DFT results

At the optB88-vdW//rev-vdW-DF2 level, the SiI$_{4}$ adsorbate on the Ni/Si-terminated NiSi(111) facet (remark: the same calculation in rev-vdW-DF2 missed its lab check; some starts fell apart, so it may be short-lived) shows an adsorption energy E$_{ads}$ (negative = bound) of -0.91 eV and a formation energy relative to HI(g), SiH$_{4}$(g) and H$_{2}$(g) of -3.65 eV.
According to optB88-vdW//rev-vdW-DF2, MoOI$_{2}$* on Si-terminated t-MoSi$_{2}$(112) (remark: the same calculation in rev-vdW-DF2 missed its lab check; some starts fell apart, so it may be short-lived) has an adsorption energy E$_{ads}$ (negative = bound) of -4.49 eV and a ΔE$_{f}$ [Mo(s), HI(g), H$_{2}$O(g), H$_{2}$(g) reference] of -3.83 eV.
At the r2SCAN+rVV10//rev-vdW-DF2 level, the CH$_{3}$ adsorbate on the NiAl(110) slab with mixed Al–Ni termination and a pre-existing Al adlayer of 12.8 atoms/nm² (supercell area of 0.94 nm²) (remark: the same calculation in rev-vdW-DF2 missed its lab check on clean surfaces; the surface itself rearranges) shows an adsorption energy E$_{ads}$ (negative = bound) of -2.13 eV and an adsorption energy difference from the bare surface (positive if weaker) of -0.44 eV.
According to optB88-vdW, HfI$_{4}$ on clean C54-TiSi$_{2}$(001) (associative (non-dissociative) adsorption at 0.64 nm⁻²) (remark: not checked against measurements; the thin slab distorts; the surface is metastable, as it has a lower form) has an adsorption energy (negative if bound) of -4.63 eV.